Calculated properties

crystal	space group	system	method	remark	IP [eV]
TiZr₂HfS₈	P2	sheet, 2 ML	DFT (LDA)	-	6.43
Mg2CuInS4	I-42m	(100) surface, 8.4 Å film	DFT (PBEsol)	-	5.05
RhNaRb₂Br₆	-	(10-10) film, thickness ≈ 13 Å, indices referred to the ordered cell, Cs substituted for the outermost Rb	DFT (r2SCAN)	-	5.37
(010)-oriented Sn₂SrBa₂Sb₄ surface	C2/m	10.7 Å thick	r²SCAN+rVV10	-	3.30
HfSeHBr	R3m	sheet, 1-layer-thick film	HSE06+D3(BJ)	doubtful	6.62
Ag3AuS2	Ibam	(010) surface, 19.0 Å film	MS1	-	4.70
(11-20)-oriented La₂UO₆ surface	P-3m1	3.9 Å thick	MGGAC	-	5.60
CuMoO4-III	P-1	(010) surface, 14.5 Å film	DFT (r2SCAN)	not the ground state	6.79
SnZnSSe	R3m	sheet, 3 layers	DFT (LDA)	doubtful	5.21
(10-10)-oriented ThSrCl₆ surface	R-3	5.9 Å thick	hybrid DFT (HSE06)	-	8.44
K₄RbF₅	-	(110) film, roughly 11 Å in thickness, corresponding to a {321} face of the cubic parent	DFT (r2SCAN)	-	5.64
(100)-oriented Hf₃Lu₄O₁₂ surface	P-1	12.0 Å thick	DFT (r2SCAN)	-	5.81
Sc₂O₂ClBr	-	tellurium incorporated on the bromine sublattice in a sheet, 1 of 4 replaced	MS-PBEl	doubtful	6.32
(110)-oriented BiAuCa₂ surface	Fm-3m	10.6 Å thick	LAK	-	3.38
(010)-oriented Mg₂BaS₃ surface	Immm	5.2 Å thick	GAM	-	5.35
(110)-oriented TlRbS surface	C2/m	16.8 Å thick	DFT (r2SCAN)	-	3.81
(010)-oriented PbO surface	P2₁2₁2₁	8.2 Å thick	r²SCAN+rVV10	-	4.64
(010)-oriented Ga₂InAsSb₂ surface	Cm	8.6 Å thick	HSEsol	-	5.03
(010)-oriented Zn₃S₂Te surface	Imm2	11.9 Å thick	HSEsol	-	5.62
SbSeCl	C2/m	sheet, 2 ML	DFT (LDA)	-	6.11
(110)-oriented CuCaAs surface	I4₁md	4.3 Å thick	DFT (LDA)	-	3.93
RbScS2	-	(11-20) film, about 10 Å thick, with Na for the outermost Rb	DFT (PBEsol)	-	4.81
(010)-oriented AgScSe₂ surface	P2₁2₁2₁	9.8 Å thick	DFT (LDA)	-	5.77
Zn2WO4	C2/c	(001) surface, 4.3 Å film	DFT (r2SCAN)	doubtful: the cells may differ in a second way, such as a distortion that only some of them made, so their differences needn't come from the stated change	5.33
(110)-oriented Bi₃Te₂Se₂ surface	C2/m	8.3 Å thick	r²SCAN+D4	-	4.44
(11-20)-oriented AlIn₄N₃P₂ surface	R3m	3.7 Å thick	DFT (r2SCAN)	-	5.35
(001)-oriented wolframite-type NbGaO₄ surface	-	9.9 Å thick	DFT (r2SCAN)	-	7.21
MnCa₂I₆	-	neutral iodine monovacancy in a sheet, 36-atom supercell	hybrid DFT (HSE06)	-	2.94
Ga₂In₂P₃As	-	(11-20) film, around 10 Å in thickness, indices relative to the ordered structure's axes	DFT (PBEsol)	-	5.15
14H-PbI₂	-	sheet, 2 ML	HISS	-	7.10
CdO	P63/mmc	(0001) surface, 4.7 Å film	r²SCAN+rVV10	-	5.55
(010)-oriented Ga₃P₂As surface	Cc	17.5 Å thick	DFT (r2SCAN)	-	5.38